First-principles data

r²SCAN+rVV10 run on Cs5P2I (I4/mcm), (001) surface finished: surface formation energy = 0.19 J/m^2
r²SCAN run on orthorhombic MoPt2Si3 (120) (Pmc2_1) finished: surface formation energy = 1.88 J/m^2
r²SCAN run on cubic Al7Cr (110) (Fm-3m) finished: surface formation energy = 1.17 J/m^2
r²SCAN run on tetragonal MoNb4SiSn2 (211) (I4/mcm) finished: surface formation energy = 1.87 J/m^2
r²SCAN+rVV10 run on monoclinic As3Se6Te (102) (P2_1/m) (remark: perhaps lowered by a distortion) finished: surface formation energy = 0.29 J/m^2
r²SCAN run on HoPtSb (F-43m), (310) surface finished: surface formation energy = 1.36 J/m^2
r²SCAN+rVV10 run on trigonal Hg2SSe (10-13) (P3m1) (remark: perhaps lowered by a distortion) finished: surface formation energy = 0.38 J/m^2
r²SCAN run on α-manganese arsenide (10-12) finished: surface formation energy = 0.83 J/m^2
r²SCAN+rVV10 run on rhombohedral HgInSbTe (01-15) (R3m) finished: surface formation energy = 0.47 J/m^2
r²SCAN+rVV10 run on rock-salt SnTe (Fm-3m), (110) surface finished: surface formation energy = 0.41 J/m^2
r²SCAN run on Hf2Ga (I4/mcm), (111) surface finished: surface formation energy = 2.04 J/m^2
r²SCAN run on orthorhombic InMg2Rh3 (010) (Cmmm) finished: surface formation energy = 1.67 J/m^2